- silicon-I, C_Si–Zn_Si center, charge -1, spin 1/2, about Cs symmetry, nucleus: Si with 4 Si at 2.35 to 2.36 Å, 3.88 Å from the atom with the most spin, mean of 2 alike: DD-PBE0 on HSE06 geometries (remark: the isotropic part lacks core polarization) isotropic ²⁹Si hyperfine coupling a -7.97 MHz, axial ²⁹Si hyperfine coupling b (A∥ = a + 2b) -2.65 MHz
- β-Si3N4 in P63/m, Al on Si's site next to C on N's site, charge +1, spin 1/2, on the N site with 3 Si at a mean 1.73 Å, about C1 symmetry, nucleus: Si with 3 N at 1.71 to 1.73 Å and 1 C at 1.93 Å, 1.93 Å from the atom with the most spin, the lower in isotropic coupling's size of 2 such: PBEsol on HSE06 geometries (remark: the isotropic part lacks core polarization) isotropic ²⁹Si hyperfine coupling a 4.00 MHz, axial ²⁹Si hyperfine coupling b (A∥ = a + 2b) -2.04 MHz
- alpha-alumina in R-3c, #167, Si_Al–H_i center, charge -1, spin 1/2, about C3 symmetry, nucleus: Si with 1 H at 1.41 Å and 3 O at 1.80 Å, part of the defect and with the most spin: DD-PBE0 on HSE06 geometries (remark: the isotropic part lacks core polarization) isotropic ²⁹Si hyperfine coupling a -2194 MHz, axial ²⁹Si hyperfine coupling b (A∥ = a + 2b) -54.9 MHz
- 4H-silicon carbide, P_Si–V_C center, 4H polytype, charge +2, spin 1/2, on the quasi-cubic site of C and the quasi-cubic site of Si, about C3v symmetry, nucleus: Si with 4 C at 1.87 to 1.88 Å, 5.16 Å from the atom with the most spin: DFT-HSE06 (remark: the isotropic part lacks core polarization) isotropic ²⁹Si hyperfine coupling a -35.8 MHz, axial ²⁹Si hyperfine coupling b (A∥ = a + 2b) -0.54 MHz
- zinc-blende Si0.5Ge0.5, C_Si–V_Si center, an ordered alloy, charge -1, spin 1/2, about Cs symmetry, nucleus: Si with 4 Ge at 2.40 to 2.45 Å, 4.33 Å from the atom with the most spin, mean of 2 alike: r2SCAN on HSE06 geometries (remark: the ground state is unsure; may be spin-contaminated; the isotropic part lacks core polarization) isotropic ²⁹Si hyperfine coupling a -26.9 MHz, axial ²⁹Si hyperfine coupling b (A∥ = a + 2b) -4.06 MHz
- Si2N2O in Cmc21, O on N's site next to a vacancy of N, charge +1, spin 1/2, about C1 symmetry, nucleus: Si with 1 O at 1.61 Å and 2 N at 1.70 to 1.72 Å, with the most spin: DD-PBE0 on HSE06 geometries (remark: this charge is never the stable one; the isotropic part lacks core polarization) isotropic ²⁹Si hyperfine coupling a -370 MHz, axial ²⁹Si hyperfine coupling b (A∥ = a + 2b) -34.0 MHz
- ZrSiO4 in I41/amd, vacancy of Zr, charge -3, spin 1/2, about Cs symmetry, nucleus: Si with 4 O at 1.60 to 1.69 Å, 1.69 Å from the atom with the most spin: DD-PBE0 on HSE06 geometries (remark: this charge is never the stable one; the state is in doubt; the isotropic part lacks core polarization) isotropic ²⁹Si hyperfine coupling a 32.8 MHz, axial ²⁹Si hyperfine coupling b (A∥ = a + 2b) -0.98 MHz
- low quartz (silica), V_Si, charge -3, spin 1/2, about C1 symmetry, nucleus: Si with 4 O at 1.57 to 1.66 Å, 3.75 Å from the atom with the most spin: DD-PBE0 on HSE06 geometries (remark: HSE06, which gave the structure, may spread the hole too far; the isotropic part lacks core polarization) isotropic ²⁹Si hyperfine coupling a -23.7 MHz, axial ²⁹Si hyperfine coupling b (A∥ = a + 2b) -3.68 MHz